DFT results

Mg3NiO4 (Pm-3m), -1.5% uniaxial strain along [110]; LDA; total magnetic moment per atom 0.00 μB per atom